First-principles data

A Ga atom (with a share of the trapped electrons; neighbours O at 1.90, 1.90 and 1.91 Å; nearest metal In at 2.65 Å; 1.7 Å from the defect) at an O vacancy holding one H (charge -1; as H on metal; the missing O was bonded to 1 In and 2 Ga; nearest metals Ga at 1.7 Å, In at 1.8 Å, Ga at 2.2 Å, Ga at 3.2 Å and Ga at 3.3 Å) in indium gallium oxide (amorphous, 1 In per 5 Ga) was studied in r2SCAN ΔSCF (remark: not checked against measurements; a learned potential made the glass; metals trap two of the electrons, and in HSE06 such forms are almost never as stable as charge +1; without the cell's charged background, about 0.2 eV higher per unit of positive charge), where its core-electron binding energy shift ΔCEBE of Ga 2p from the Ga mean in the defect-free film equals -0.67 eV. A Ga atom (neighbours O at 1.93, 1.94, 1.99 and 2.11 Å; H at 1.55 Å; nearest metal Ga at 2.83 Å; 1.55 Å from the defect) at interstitial H (charge -1; as H on metal; nearest metals Ga at 1.5 Å, Zn at 2.1 Å, Ga at 2.7 Å, Zn at 2.9 Å and Ga at 3.1 Å) in gallium zinc oxide (amorphous, 1 Ga per 1 Zn) was studied in HSE06 ΔSCF on r2SCAN geometries (remark: not checked against measurements; a learned potential made the glass; usually not the lowest form at this charge; without the cell's charged background, about 0.2 eV higher per unit of positive charge), where its core-electron binding energy shift ΔCEBE of Ga 2p from the Ga mean in the defect-free film equals -0.52 eV.